Simulation summary

When B on C's site next to P on Si's site in 3C-SiC (F-43m) (3C polytype, charge +1, spin 1/2, about Cs symmetry, nucleus: C with 4 Si at 1.88 to 1.89 Å, 3.08 Å from the atom with the most spin, mean of 2 alike) is calculated with hybrid DFT (HSE06) (remark: probably depends on the cell's size), the smallest-magnitude principal component of the carbon-13 HFC tensor is -0.02 MHz, the A(¹³C) principal value (second largest in magnitude) is -0.43 MHz, the largest-magnitude principal value of the ¹³C hyperfine tensor is 7.13 MHz and the core polarisation term of the ¹³C isotropic HFCC is -2.72 MHz.
When Mn on C's site in C (Fd-3m) (charge 0, spin 1/2, about D2d symmetry, nucleus: C with 4 C at 1.54 to 1.55 Å, 2.96 Å from the atom with the most spin, mean of 4 alike) is calculated with hybrid DFT (HSE06), the smallest-magnitude principal component of the carbon-13 HFC tensor is 0.75 MHz, the A(¹³C) principal value (second largest in magnitude) is -1.79 MHz, the largest-magnitude principal value of the ¹³C hyperfine tensor is -2.10 MHz and the core polarisation term of the ¹³C isotropic HFCC is 0.15 MHz.
When a pair made of Y at the Al position and C at the N position (Y(Al)–C(N)) in aluminium nitride (charge 0, spin 1/2, about C3v symmetry, nucleus: C with 3 Al at 1.94 Å and 1 Y at 2.22 Å, part of the defect and with the most spin) is calculated with hybrid DFT (HSE06), the smallest-magnitude principal component of the carbon-13 HFC tensor is -16.8 MHz, the A(¹³C) principal value (second largest in magnitude) is -16.8 MHz, the largest-magnitude principal value of the ¹³C hyperfine tensor is 170 MHz and the core polarisation term of the ¹³C isotropic HFCC is -70.6 MHz.